RhCa2Si2 (C2/m) by r2SCAN => maximum ρλ over the transport axes 57.8 ×10⁻¹⁶ Ω m²
AgH2F3 (C2/c) by r2SCAN => ⟨q_Bader⟩(Ag) 0.82 e, ⟨q_Bader⟩(H) 0.74 e, ⟨q_Bader⟩(F) -0.77 e
GaMnCrV (F-43m) by r2SCAN => ħω_p 1.42 eV, √⟨v_F²⟩ 2.69 ×10⁵ m/s, resistivity–mean free path product (ρλ) 68.8 ×10⁻¹⁶ Ω m², spin polarisation of the current -13 %
NaSbI4 (C2/m) by r²SCAN shifted to the HSE06 gap + spin-orbit coupling => calculated E_onset − E_g 0.17 eV, direct-transition absorption onset at α = 10 × 10⁴ cm⁻¹ 2.31 eV, α_dir(589 nm) 3.6 per μm, photovoltaic efficiency limit of a 0.5 μm film from direct optical transitions 22.5 %
Fe3TaHf2 (P4/mmm) by r2SCAN => EFG tensor eigenvalue V_zz for Hf -5.03 ×10²¹ V/m², (V_xx − V_yy)/V_zz at the Hf site 0.94, abs(C_Q) for Hf 410 MHz, position of the highest-frequency peak in the hafnium NQR spectrum 79.6 MHz, EFG tensor eigenvalue V_zz for Ta -4.53 ×10²¹ V/m², (V_xx − V_yy)/V_zz at the Ta site 0.14
Ga4Ir5Ta (P4/mmm) by r2SCAN => mean atomic volume 14.2 Å^3/atom
Cr2PbRb3Br9 (Cm) by HSE06 => maximum absolute local magnetic moment on Cr (atomic-sphere integration) 3.59 μB
GaNaCl4 (P212121) by r²SCAN+rVV10 => mean Bader atomic volume of sodium 9.9 Å^3, mean Bader atomic volume of gallium 10.5 Å^3, mean Bader atomic volume of chlorine 31.8 Å^3
Ag4MgSc (C2/m) by r2SCAN => ratio of absorption cross-section to particle volume for a small sphere suspended in water at wavelengths of 400 to 700 nm 20 μm²/μm³, ratio of absorption cross-section to particle volume for a small sphere suspended in water at wavelengths of 700 to 1350 nm 6.4 μm²/μm³
Zn8Cu4Mg (I4/mmm) by r2SCAN => average interband dielectric loss factor ε″ over the 800–2500 nm band 81
LiSmGe2 (Pnma) by r2SCAN => formation energy -0.74 eV atom⁻¹
Sn3AlPt4La2 (P-4m2) by r2SCAN => La-5d N(E_F) per eV per La atom 0.81, La-4f N(E_F) per eV per La atom 0.087, Pt-5d N(E_F) per eV per Pt atom 0.30, Al-3p N(E_F) per eV per Al atom 0.49, Sn-5s N(E_F) per eV per Sn atom 0.029, Sn-5p N(E_F) per eV per Sn atom 0.41